- La₂S₂Te (Immm, No. 71): GGA-PBEsol calculated electronic band gap 1.9 eV
- AuCuGaAl (Cmme, No. 67): r²SCAN+SOC volume per atom 16 Å³ per atom
- Nb₅VIn₂ (I4/mmm, No. 139): mBEEF volume per atom 18 Å³ per atom
- Rh₅Pt (P4/mmm, No. 123): MN12-L electronic DOS in a window of about ±0.2 eV centered on the Fermi energy 1.152 states/eV per atom
- Mg₃Ir₂PtIn₃ (P6̄2m, No. 189): MS-PBEl electronic DOS in a window of about ±0.2 eV centered on the Fermi energy 0.444 states/eV per atom
- ScLa₂Zn₃ (P4/mmm, No. 123): GGA-PBEsol ρλ perpendicular to the c-axis 10.78 10⁻¹⁶ Ω m², ρλ product along [001] 19.57 10⁻¹⁶ Ω m², Poisson's ratio (Voigt–Reuss–Hill average) 0.308, isotropic aggregate V_P 3.843 km s⁻¹, S-wave velocity of the polycrystalline material 2.022 km s⁻¹, elastic Debye temperature θ_D 238.8 K
- MgCd3SeTe3 (P3m1), -0.75% uniaxial strain along [11-20]: PET-MAD-S 1.6 (machine-learned potential) total energy per atom referenced to zero strain 0.202 meV atom⁻¹, axial stress under uniaxial loading (tensile positive) -0.252 GPa
- NaInSeTe (I2₁2₁2₁, No. 24): GGA-PBEsol electron band mass 0.18 m0